First-principles data

rev-vdW-DF2 predicts that the decomposition of surface-bound (CH3)3CNH2 to surface-bound CH3C(CH2)(CH3)NH2 and H on Rh(111) with 9.9 coadsorbed F atoms per nm² (1.01 nm² cell) has a C–H distance in the transition state, breaking bond of 1.64 Å, a TS imaginary mode frequency with a frozen slab (absolute value) of 831 1/cm, a transition-state net Bader charge of the adsorbate of 0.54 e and a zero-point vibrational energy correction to the forward reaction barrier of -0.18 eV.